HSE06 on r²SCAN geometries run on a-In-Ga-O (cation ratio In:Ga = 1:2), O atom (bonded to 1 In and 2 Ga; 1.56 Å from the defect) at interstitial H (charge -1; as a hydroxyl; nearest metals Ga at 2.4 Å, Ga at 2.5 Å, Ga at 2.6 Å, Ga at 2.6 Å and In at 2.8 Å) (remark: such values missed their lab check; a learned potential made the glass; metals trap two of the electrons, and in HSE06 such forms are almost never as stable as charge +1; includes a lasting rearrangement of the glass) finished: ¹⁷O quadrupole coupling constant (C_Q) = 4.53 MHz
r2SCAN run on amorphous In-Ga-Zn oxide (In:Ga:Zn = 2:3:1), O atom (bonded to 3 In; 3.01 Å from the defect) at an O vacancy holding one H (charge -1; as H on metal; the missing O was bonded to 1 In, 2 Ga and 1 Zn; nearest metals Ga at 1.6 Å, Ga at 1.8 Å, Zn at 2.5 Å, In at 2.8 Å and Ga at 3.3 Å) (remark: such values missed their lab check; a learned potential made the glass; metals trap two of the electrons, and in HSE06 such forms are almost never as stable as charge +1) finished: ¹⁷O quadrupole coupling constant (C_Q) = 5.24 MHz, EFG asymmetry parameter η = 0.20
HSE06 on r²SCAN geometries run on amorphous In-Ga oxide (In:Ga = 1:5), O atom (bonded to 1 In and 2 Ga; 2.56 Å from the defect) at an O vacancy (charge 0; the missing O was bonded to 1 In and 2 Ga; nearest metals Ga at 1.3 Å, Ga at 1.4 Å, In at 2.6 Å, Ga at 3.3 Å and In at 3.7 Å) (remark: such values missed their lab check; a learned potential made the glass) finished: ¹⁷O quadrupole coupling constant (C_Q) = 6.06 MHz
r2SCAN run on a-Ga-Zn-O (cation ratio Ga:Zn = 2:1), O atom (bonded to 3 Ga; 2.80 Å from the defect) at interstitial H (charge -1; as a hydroxyl; nearest metals Ga at 2.2 Å, Ga at 2.2 Å, Zn at 2.4 Å, Ga at 2.9 Å and Ga at 3.1 Å) (remark: such values missed their lab check; a learned potential made the glass; metals trap two of the electrons) finished: ¹⁷O quadrupole coupling constant (C_Q) = 4.60 MHz, EFG asymmetry parameter η = 0.21
r2SCAN run on a-InGaZnO4 cooled at a rate of 3 × 10¹² K/s, O atom (bonded to 3 In and 1 Ga; 2.95 Å from the defect) at an O vacancy holding one H (charge -1; as H on metal; the missing O was bonded to 3 Ga; nearest metals Ga at 1.7 Å, Ga at 2.0 Å, Ga at 2.2 Å, Ga at 3.0 Å and Zn at 3.3 Å) (remark: such values missed their lab check; a learned potential made the glass; metals trap two of the electrons, and in HSE06 such forms are almost never as stable as charge +1) finished: ¹⁷O quadrupole coupling constant (C_Q) = -2.51 MHz, EFG asymmetry parameter η = 0.58
r2SCAN run on a-Ga-Zn-O (cation ratio Ga:Zn = 1:1), O atom (bonded to 1 Ga and 3 Zn; to 4 Zn without the defect; 2.78 Å from the defect) at an O vacancy (charge 0; the missing O was bonded to 2 Ga and 2 Zn; nearest metals Ga at 1.2 Å, Ga at 1.6 Å, Zn at 2.4 Å, Zn at 2.4 Å and Zn at 3.4 Å) (remark: such values missed their lab check; a learned potential made the glass) finished: ¹⁷O quadrupole coupling constant (C_Q) = -4.88 MHz, EFG asymmetry parameter η = 0.59
LAK on r²SCAN geometries run on In-Ga-Zn oxide (amorphous, 1:4:1 metal atomic ratio), O atom (bonded to 3 Ga; 3.80 Å from the defect) at an O vacancy holding two H (charge +2; as one H on metal and a hydroxyl; the missing O was bonded to 1 In, 1 Ga and 1 Zn; nearest metals Ga at 2.0 Å, In at 2.2 Å, Zn at 2.2 Å, Ga at 3.2 Å and Ga at 3.8 Å) (remark: such values missed their lab check; a learned potential made the glass) finished: ¹⁷O quadrupole coupling constant (C_Q) = 4.96 MHz
LAK on r²SCAN geometries run on a-In-Ga-O (cation ratio In:Ga = 2:1), O atom (bonded to 3 In; 2.95 Å from the defect) at an O vacancy (charge +2; the missing O was bonded to 2 In and 1 Ga; nearest metals Ga at 2.1 Å, In at 2.3 Å, In at 2.4 Å, In at 3.4 Å and In at 3.6 Å) (remark: such values missed their lab check; a learned potential made the glass) finished: ¹⁷O quadrupole coupling constant (C_Q) = 5.56 MHz